amorphous oxide of In and Zn in the atomic ratio 1:2, O atom (bonded to 4 Zn; 3.40 Å from the defect) at an O vacancy holding one H (charge +1; as H on metal; the missing O was bonded to 2 In and 2 Zn; nearest metals Zn at 1.9 Å, In at 2.1 Å, In at 2.2 Å, Zn at 2.7 Å and Zn at 3.4 Å); DFT (r2SCAN) (remark: not checked against measurements; a learned potential made the glass; includes a lasting rearrangement of the glass; without the cell's charged background, about 0.2 eV higher per unit of positive charge; with the core hole its sign may differ); initial-state O 1s binding-energy shift (relative to its element's mean in the defect-free film): -0.23 eV; initial-state O 1s binding-energy shift (relative to the same atom without the defect): -0.06 eV